Computed values

In5GaAlP7 [R3m] by vdW-DF-C09 → calculated bandgap energy 0.67 eV
W4S7Te [P3m1, #156] by r2SCAN+D3(BJ) → elastic stiffness coefficient c33 54.80 GPa, elastic stiffness coefficient c44 17.30 GPa, polycrystalline Poisson's ratio ν (Hill average) 0.207